Calculated properties

According to GGA-PBEsol, Mn2Fe3Pd3Ni2 in P4mm (remark: not the ground state; without LO-TO splitting) has an ω_max(Γ) of 274 1/cm.
According to PET-MAD-S 1.6 (machine-learned potential), Ag6Al in No. 139 (remark: without LO-TO splitting) has an ω_max(Γ) of 244 1/cm.
At the GGA-PBEsol level, TiNb2V in No. 216 (remark: without LO-TO splitting) shows an ω_max(Γ) of 230 1/cm.
According to SevenNet-l3i5 (machine-learned potential), LaFeAl4 in Pmma (remark: without LO-TO splitting) has an ω_max(Γ) of 434 1/cm.
At the GGA-PBEsol level, Ta5W4Ru in No. 123 (remark: without LO-TO splitting) shows an ω_max(Γ) of 215 1/cm.
At the PET-OMat-S (machine-learned potential) level, Cr2HfVN4 in R3m (remark: without LO-TO splitting) shows an ω_max(Γ) of 574 1/cm.
At the N12 level, MgLaIrSi2 in No. 119 (remark: without LO-TO splitting) shows an ω_max(Γ) of 406 1/cm.
According to GGA-PBEsol, Nb6Mo5Ru in No. 71 (remark: without LO-TO splitting) has an ω_max(Γ) of 257 1/cm.